First-principles data

Al2MgS2Se2 (space group I4_1md), neutral vacancy on the Al sublattice (VAl), 28-atom cell, from the pure elements; MACE-MPA-0+D3(BJ) (machine-learned potential); defect formation energy: 5.02 eV
Pb7S6Se (space group C2/m), neutral vacancy on the Pb sublattice (VPb) (site 4 of 4), 28-atom cell, from the pure elements; PBE; defect formation energy: 2.32 eV
cobalt metavanadate (CoV2O6) (space group C2/m), neutral Co-on-vanadium antisite (Co_V), 27-atom cell, from the pure elements; PBEsol; defect formation energy: 5.61 eV
Al4TaTi (space group Amm2), neutral vacancy on the Al sublattice (VAl) (site 1 of 4), 36-atom cell, from the pure elements; LDA; defect formation energy: 1.67 eV
HgMgS5Zn3 (space group Cm), neutral Hg-on-Zn antisite (HgZn) (site 3 of 3), 30-atom cell, from the pure elements; PBEsol; defect formation energy: 1.28 eV
L10 IrV (space group P4/mmm), neutral vacancy on the Ir sublattice (v_Ir), under +0.75% of biaxial strain in the (001) plane, 32-atom cell, Ir-rich; MACE-MPA-0 (machine-learned potential); defect formation energy: 3.14 eV
LiC (space group Immm), neutral H interstitial, under -1.2% of biaxial strain in the (001) plane, 32-atom cell, Li-rich; PBEsol; defect formation energy: 1.13 eV
C4NbSi3 (space group P3m1), neutral vacancy on the C sublattice (VC) (site 2 of 4), 32-atom cell, from the pure elements; PBEsol; defect formation energy: 2.25 eV
antimony(III) telluride (Sb2Te3), neutral Sb-on-Te antisite (SbTe) (3-fold site) in a sheet, under -2% of biaxial strain in its plane, 45-atom cell, Sb-rich; PBE; defect formation energy: 0.62 eV
Ge3SnTe4 (space group Cm), neutral Ge interstitial (Ge_i), 24-atom cell, from the pure elements; PBEsol; defect formation energy: 1.99 eV
Bi3GeSbTe7 (space group P3m1), neutral Te interstitial (Te_i), 36-atom cell, from the pure elements; LDA (remark: doubtful); defect formation energy: 2.26 eV
beta-gallium(II) sulfide (space group P6_3/mmc), neutral vacancy on the S sublattice (VS), under +1% of biaxial strain in the (0001) plane, 32-atom cell, Ga-rich; PET-OMat-S (machine-learned potential) (remark: doubtful: it includes the strain energy of another functional's geometry); defect formation energy: 1.45 eV